DFT results

compound & space group & method & result \\
\hline
Mg2Zn & Pnma & r²SCAN & Bader volume averaged over Mg sites 7.9 Å3; Bader volume averaged over Zn sites 41.6 Å3 \\
BaCuPu2N4 & Cmcm, #63 & r²SCAN & D(E_F) with spin-orbit interaction 0.29 per eV per atom \\
AgMn2Cl6 & P-31m & r2SCAN+U & Cl-site V_zz -12.2 ×10²¹ V/m²; chlorine electric field gradient (EFG) asymmetry parameter 0.73; magnitude of C_Q(Cl) 24.0 MHz; highest ν_NQR(Cl) 13.0 MHz \\
La4GaTeS2 & P2/m, #10 & r2SCAN+rVV10 & ρ × λ (worst axis) 37.7 ×10⁻¹⁶ Ω m² \\
BaAlB4O8(OH)·H2O & C2/c & r2SCAN shifted to the HSE06 gap & direct absorption edge (α = 1 μm⁻¹) 7.73 eV; calculated optical absorption onset relative to E_g 0.45 eV; direct absorption edge (α = 10 μm⁻¹) 8.58 eV; absorption coefficient at 589 nm from direct transitions 0.00 per μm; ideal solar cell efficiency η (thickness L = 0.5 μm, direct absorption) 0.0 % \\
RaNpO3 & Imma, #74 & r²SCAN & hole mass along the b-axis 11 mₑ; m_h* along c 11 mₑ; a-axis hole effective mass 12 mₑ \\
RbBa2Os3O12 & R-3m, #166 & r²SCAN & spin polarization of the current -100 % \\
LaCo4Ga6 & P-6m2, #187 & r²SCAN & DOS(E_F) 0.61 per eV per atom \\
Ni2AuAl & Pmmn, #59 & r²SCAN & CIE 1976 lightness 78; CIELAB a* 1; b* value 5; C*_ab 5 \\
Ca2Ag12Al5 & R-3m, #166 & r²SCAN & bulk modulus 87 GPa \\
V3W3Cr2 & Immm, #71 & r²SCAN & mean Bader effective charge Q_B of V 0.70 e; mean Bader effective charge Q_B of W -0.71 e; mean Bader effective charge Q_B of Cr 0.01 e \\
CaY3Ru & P2_1/m, #11 & r²SCAN & Ru magnetic moment -0.07 μ_B \\